Simulation summary

Formula & Symmetry & Functional & Electron density of states mass [m_e] & Effective density of conduction states at 300 K [per cm³] & Distance to the next conduction band [eV] & Hole mass [m_e] & Hole density of states mass [m_e] & Effective density of valence states at 300 K [per cm³] \\
\hline
Na$_{2}$NdSmS$_{4}$ & P2/m, No. 10 & DFT (r2SCAN) & 1.0 & 2.6e+19 & 0.02 & 1.4 & 4.6 & 2.5e+20 \\